Computed values

lithium tetrasilicate (Li₂Si₄O₉) (Pbcn)
functional: DFT-HSE06
calculated VBM–CBM gap: 7.29 eV

Ti(SO₄)(OH)₂ (P2₁/c)
functional: DFT-HSE06
calculated VBM–CBM gap: 5.15 eV

Ba₄Ga₂TiTeO₁₂ (C2/m)
functional: DFT-HSE06
calculated VBM–CBM gap: 2.69 eV

NaSrCaHf₂TaO₉ (Pnma)
functional: DFT-HSE06
calculated VBM–CBM gap: 5.21 eV

SrZn₃O₄ (strontium zinc oxide) (P2/c)
functional: r2SCAN+rVV10
calculated VBM–CBM gap: 2.07 eV

AgSbSiO₅ (C2/c)
functional: DFT-r2SCAN
calculated VBM–CBM gap: 1.54 eV

SrCa₅W₂O₁₂ (strontium calcium tungsten oxide) (R3)
functional: DFT-HSE06
calculated VBM–CBM gap: 4.83 eV

Ba₃SiTe₃Se₂ (Pccn)
functional: SCAN
calculated VBM–CBM gap: 1.50 eV

Zn₅InTe₆ (zinc indium telluride) (R3m)
functional: DFT-r2SCAN
calculated VBM–CBM gap: 0.00 eV

YAgOTe (P4/nmm)
functional: DFT-r2SCAN
calculated VBM–CBM gap: 1.78 eV

Ti9Ni7Ge8 (Pm)
functional: DFT-r2SCAN
calculated VBM–CBM gap: 0.00 eV

GdY17Ga6O36 (Cm)
functional: PBE0
calculated VBM–CBM gap: 6.18 eV

cerium(IV) germanate (CeGeO₄) (I4₁/amd)
functional: DFT-r2SCAN
calculated VBM–CBM gap: 1.94 eV

NbW₂O₈ (niobium tungsten oxide) (P2₁2₁2₁)
functional: r2SCAN+U
calculated VBM–CBM gap: 1.05 eV

Mo₂₄Se₃₁ (molybdenum selenide) (P1̄)
functional: DFT-r2SCAN
calculated VBM–CBM gap: 0.00 eV

Cu₂HgSnSeS₃ (Cm)
functional: DFT-HSE06
calculated VBM–CBM gap: 0.62 eV